DFT results

Compound & System & Functional & Remark & d$_{avg}$ of the bonds involved in the stretching mode [Å] \\
\hline
(101) surface of α-cristobalite SiO$_2$ with 4.9 Q³ silanols/nm² & band of the O-H stretch of weakly hydrogen-bonded OH bonded to Si (one mode per cell) at the reacting site after the step O-H* + SiMe3(NC4H8) → O-SiMe2(NC4H8)* + CH4, 1.6 nm² supercell & rev-vdW-DF2 & the product may have lower forms & 0.979 \\